Within WC, the neutral point defect Va_Cd in AgCdLaP2 [No. 156] (relative to the pure elements, supercell of 45 atoms) (remark: doubtful: it includes the strain energy of another functional's geometry) is found to have an E_f of 2.2 eV.